Within HSE06 on r²SCAN geometries, a Ga atom (bonded to 4 O; 3.07 Å from the defect) at interstitial H (charge -1; as H on metal; nearest metals In at 1.9 Å, In at 2.0 Å, Ga at 2.6 Å, Ga at 3.1 Å and In at 3.1 Å) in amorphous In-Ga-Zn oxide (In:Ga:Zn = 2:2:1) (remark: such values missed their lab check; a learned potential made the glass; usually not the lowest form at this charge) is found to have a quadrupole coupling C_Q of ⁷¹Ga of 10.6 MHz.

gaseous In(MeCp)⁻ (doublet, anion of: (methylcyclopentadienyl)indium) was studied in ωB97X-D3(BJ) (remark: more diffuse functions might bind the anion more; the ion is at best metastable), where its shortest In-C distance (center to ligand) equals 2.840 Å and its longest In-C distance (center to ligand) equals 3.031 Å.